First-principles data

low-density amorphous InGaZnO4 (4.75 g/cm³), O atom (bonded to 2 In and 1 Zn; 3.43 Å from the defect) at interstitial H (charge +1; as a hydroxyl; nearest metals Zn at 2.5 Å, In at 2.6 Å, Ga at 2.6 Å, Zn at 2.6 Å and Zn at 2.8 Å)
functional: r2SCAN meta-GGA
remark: such values missed their lab check; a learned potential made the glass; includes a lasting rearrangement of the glass
C_Q(¹⁷O): 4.92 MHz
EFG asymmetry parameter η: 0.32